Formula	Space group	Method	Result
CrGeAsO	Pmc21	r2SCAN	Cr-site Vzz -2.68 ×10²¹ V/m²; electric field gradient asymmetry η at the chromium nucleus 0.25; magnitude of the Cr quadrupole coupling constant 9.71 MHz; highest zero-field quadrupole resonance frequency of the Cr nuclei 4.91 MHz; Ge-site Vzz 6.50 ×10²¹ V/m²; electric field gradient asymmetry η at the germanium nucleus 0.76
CuP4	P21/c	r2SCAN	Cu-site Vzz -1.40 ×10²¹ V/m²; electric field gradient asymmetry η at the copper nucleus 0.41; magnitude of the Cu quadrupole coupling constant 7.46 MHz; highest zero-field quadrupole resonance frequency of the Cu nuclei 3.83 MHz
BaMg10Ag2	Fmmm	r2SCAN	Ba-site Vzz 3.88 ×10²¹ V/m²; electric field gradient asymmetry η at the barium nucleus 0.08; magnitude of the Ba quadrupole coupling constant 22.1 MHz; highest zero-field quadrupole resonance frequency of the Ba nuclei 11.1 MHz; Ag-site Vzz -3.49 ×10²¹ V/m²; electric field gradient asymmetry η at the silver nucleus 0.27
Pd6GaAl	P4/mmm	r2SCAN	Ga-site Vzz 0.35 ×10²¹ V/m²; electric field gradient asymmetry η at the gallium nucleus 0.00; magnitude of the Ga quadrupole coupling constant 1.45 MHz; highest zero-field quadrupole resonance frequency of the Ga nuclei 0.723 MHz; Al-site Vzz -0.12 ×10²¹ V/m²; electric field gradient asymmetry η at the aluminum nucleus 0.00
Fe2RhCu	P4/mmm	r2SCAN	Fe-site Vzz -3.58 ×10²¹ V/m²; electric field gradient asymmetry η at the iron nucleus 0.37; Rh-site Vzz -1.59 ×10²¹ V/m²; electric field gradient asymmetry η at the rhodium nucleus 0.00; Cu-site Vzz 1.73 ×10²¹ V/m²; electric field gradient asymmetry η at the copper nucleus 0.00
CuSbSe	Pnma	r2SCAN	Cu-site Vzz 4.69 ×10²¹ V/m²; electric field gradient asymmetry η at the copper nucleus 0.47; magnitude of the Cu quadrupole coupling constant 24.9 MHz; highest zero-field quadrupole resonance frequency of the Cu nuclei 12.9 MHz; Sb-site Vzz 21.4 ×10²¹ V/m²; electric field gradient asymmetry η at the antimony nucleus 1
CaTa2Ru3	P4/mmm	r2SCAN	Ca-site Vzz -1.30 ×10²¹ V/m²; electric field gradient asymmetry η at the calcium nucleus 0.00; magnitude of the Ca quadrupole coupling constant 1.29 MHz; highest zero-field quadrupole resonance frequency of the Ca nuclei 0.276 MHz; Ta-site Vzz 4.09 ×10²¹ V/m²; electric field gradient asymmetry η at the tantalum nucleus 0.00
Pd7GaTe2	I4/mmm	r2SCAN	Ga-site Vzz -1.67 ×10²¹ V/m²; electric field gradient asymmetry η at the gallium nucleus 0.00; magnitude of the Ga quadrupole coupling constant 6.91 MHz; highest zero-field quadrupole resonance frequency of the Ga nuclei 3.45 MHz
Mn(OH)Br	C2/m	r2SCAN+U+rVV10	Mn-site Vzz 3.78 ×10²¹ V/m²; electric field gradient asymmetry η at the manganese nucleus 0.48; magnitude of the Mn quadrupole coupling constant 30.2 MHz; highest zero-field quadrupole resonance frequency of the Mn nuclei 8.70 MHz; O-site Vzz 10.9 ×10²¹ V/m²; electric field gradient asymmetry η at the oxygen nucleus 0.17
PuNbO6	R-3	r2SCAN+U	Nb-site Vzz -0.80 ×10²¹ V/m²; electric field gradient asymmetry η at the niobium nucleus 0.08; magnitude of the Nb quadrupole coupling constant 6.18 MHz; highest zero-field quadrupole resonance frequency of the Nb nuclei 1.03 MHz; O-site Vzz 5.50 ×10²¹ V/m²; electric field gradient asymmetry η at the oxygen nucleus 0.04
Sc5Mg2RhPt2	P4/mbm	r2SCAN	Mg-site Vzz -0.56 ×10²¹ V/m²; electric field gradient asymmetry η at the magnesium nucleus 0.22; magnitude of the Mg quadrupole coupling constant 2.71 MHz; highest zero-field quadrupole resonance frequency of the Mg nuclei 0.806 MHz; Rh-site Vzz -2.31 ×10²¹ V/m²; electric field gradient asymmetry η at the rhodium nucleus 0.00
SrMg6Ag4	P-6m2	r2SCAN	Sr-site Vzz -1.67 ×10²¹ V/m²; electric field gradient asymmetry η at the strontium nucleus 0.00; magnitude of the Sr quadrupole coupling constant 12.3 MHz; highest zero-field quadrupole resonance frequency of the Sr nuclei 2.05 MHz
FeV2O6	C2/c	r2SCAN+U	Fe-site Vzz 18.8 ×10²¹ V/m²; electric field gradient asymmetry η at the iron nucleus 0.30; V-site Vzz -3.92 ×10²¹ V/m²; electric field gradient asymmetry η at the vanadium nucleus 0.30; magnitude of the V quadrupole coupling constant 4.93 MHz; highest zero-field quadrupole resonance frequency of the V nuclei 1.05 MHz
A-site-ordered perovskite CaCu3Fe4O12	Im-3	r2SCAN+U	Ca-site Vzz -0.30 ×10²¹ V/m²; electric field gradient asymmetry η at the calcium nucleus 0.00; magnitude of the Ca quadrupole coupling constant 0.300 MHz; highest zero-field quadrupole resonance frequency of the Ca nuclei 0.064 MHz; Cu-site Vzz -13.0 ×10²¹ V/m²; electric field gradient asymmetry η at the copper nucleus 0.19
BaAgMgF6	C2/m	r2SCAN	Ag-site Vzz -16.1 ×10²¹ V/m²; electric field gradient asymmetry η at the silver nucleus 0.13; Ba-site Vzz -20.2 ×10²¹ V/m²; electric field gradient asymmetry η at the barium nucleus 0.54; magnitude of the Ba quadrupole coupling constant 115 MHz; highest zero-field quadrupole resonance frequency of the Ba nuclei 60.4 MHz
NiRh5Pt4	P4/mmm	r2SCAN	Ni-site Vzz 0.41 ×10²¹ V/m²; electric field gradient asymmetry η at the nickel nucleus 0.00; magnitude of the Ni quadrupole coupling constant 1.62 MHz; highest zero-field quadrupole resonance frequency of the Ni nuclei 0.811 MHz
HfTi2Ga2	P4/mbm	r2SCAN	Hf-site Vzz 1.16 ×10²¹ V/m²; electric field gradient asymmetry η at the hafnium nucleus 0.00; magnitude of the Hf quadrupole coupling constant 94.9 MHz; highest zero-field quadrupole resonance frequency of the Hf nuclei 20.3 MHz; Ti-site Vzz -2.70 ×10²¹ V/m²; electric field gradient asymmetry η at the titanium nucleus 0.42
Sr2CaPt7Si2	R-3m	r2SCAN	Sr-site Vzz -0.25 ×10²¹ V/m²; electric field gradient asymmetry η at the strontium nucleus 0.00; magnitude of the Sr quadrupole coupling constant 1.86 MHz; highest zero-field quadrupole resonance frequency of the Sr nuclei 0.310 MHz; Ca-site Vzz 1.65 ×10²¹ V/m²; electric field gradient asymmetry η at the calcium nucleus 0.00
CeH2CP2O6	C2/m	r2SCAN+U	Ce-site Vzz 8.06 ×10²¹ V/m²; electric field gradient asymmetry η at the cerium nucleus 0.06; C-site Vzz 0.47 ×10²¹ V/m²; electric field gradient asymmetry η at the carbon nucleus 0.63; P-site Vzz 2.34 ×10²¹ V/m²; electric field gradient asymmetry η at the phosphorus nucleus 0.49
Zn3SnS2F6	P-3m1	r2SCAN	Zn-site Vzz -16.6 ×10²¹ V/m²; electric field gradient asymmetry η at the zinc nucleus 0.11; magnitude of the Zn quadrupole coupling constant 48.9 MHz; highest zero-field quadrupole resonance frequency of the Zn nuclei 14.6 MHz; Sn-site Vzz -0.56 ×10²¹ V/m²; electric field gradient asymmetry η at the tin nucleus 0.00
SrYb2O4	Pnma	r2SCAN	Sr-site Vzz -2.35 ×10²¹ V/m²; electric field gradient asymmetry η at the strontium nucleus 0.20; magnitude of the Sr quadrupole coupling constant 17.3 MHz; highest zero-field quadrupole resonance frequency of the Sr nuclei 2.88 MHz
RhZn2Al	I4/mmm	r2SCAN	Al-site Vzz 2.94 ×10²¹ V/m²; electric field gradient asymmetry η at the aluminum nucleus 0.00; magnitude of the Al quadrupole coupling constant 10.4 MHz; highest zero-field quadrupole resonance frequency of the Al nuclei 3.12 MHz
Gd3WO6Cl3	P63/m	r2SCAN	Gd-site Vzz -2.92 ×10²¹ V/m²; electric field gradient asymmetry η at the gadolinium nucleus 0.45; magnitude of the Gd quadrupole coupling constant 89.6 MHz; highest zero-field quadrupole resonance frequency of the Gd nuclei 46.3 MHz; W-site Vzz -50.6 ×10²¹ V/m²; electric field gradient asymmetry η at the tungsten nucleus 0.00
BaTeSe2	P2/m	r2SCAN+rVV10	Ba-site Vzz -4.06 ×10²¹ V/m²; electric field gradient asymmetry η at the barium nucleus 0.11; magnitude of the Ba quadrupole coupling constant 23.2 MHz; highest zero-field quadrupole resonance frequency of the Ba nuclei 11.6 MHz; Te-site Vzz -117 ×10²¹ V/m²; electric field gradient asymmetry η at the tellurium nucleus 0.01